Simulation summary

Fe₁₀O₁₁ (space group No. 2) by r2SCAN+U => incompressibility 164 GPa
Co₂TiIn (space group No. 123) by r²SCAN => absolute value of the nuclear quadrupole coupling constant of titanium 15.2 MHz, highest nuclear quadrupole resonance frequency of titanium 3.25 MHz, zz component of the In electric-field-gradient tensor in its principal axis system -9.79 ×10²¹ V/m², In quadrupolar asymmetry parameter ηQ 0.00, absolute value of the nuclear quadrupole coupling constant of indium 183 MHz, highest nuclear quadrupole resonance frequency of indium 30.5 MHz
NaSr₃MoO₆ (space group No. 15) by HSE06 => maximum magnitude of the atomic-sphere moment μ(Mo) 0.51 μB
Ca₂Cu₄GeSi₃ (space group No. 115) by r²SCAN => bare intraband plasma frequency ħω_p 6.10 eV, minimum unscreened ħω_p over polarizations 5.55 eV, lowest bulk plasmon energy 14.76 eV, −ε1/ε2 at 633 nm 0.94, solar absorptivity of the opaque material 35 %, daylight transmittance of a 10 nm film 46 %
ScRh₃ (space group No. 194) by r²SCAN => R(450 nm) 57 %, R(550 nm) 59 %, R(633 nm) 62 %, R(650 nm) 62 %
ZnGa15 (space group P-6m2) by r²SCAN => absorptive part of the interband relative permittivity at 0.5 eV 214, absorptive part of the interband relative permittivity at 0.75 eV 89, absorptive part of the interband relative permittivity at 1 eV 50, absorptive part of the interband relative permittivity at 1.25 eV 32, absorptive part of the interband relative permittivity at 1.5 eV 33, absorptive part of the interband relative permittivity at 2 eV 26
K₂TlGdI₆ (space group No. 5) by r2SCAN+rVV10 shifted to the HSE06 gap => photon energy at which the direct absorption coefficient reaches 1 μm⁻¹ 4.11 eV, theoretical optical absorption onset relative to Eg 0.18 eV, photon energy at which the direct absorption coefficient reaches 10 μm⁻¹ 5.04 eV, direct absorption coefficient at 589 nm 0.00 per μm, limiting efficiency of a 0.5-micrometre-thick solar cell based on the direct absorption spectrum 0.0 %
FeP4O11 (space group P21/c) by r2SCAN+U => effective electron mass at 7° to the a* axis 0.64 m₀, electron m* (∥ b) 0.69 m₀, effective mass mn* for electrons 7° away from the c axis 0.76 m₀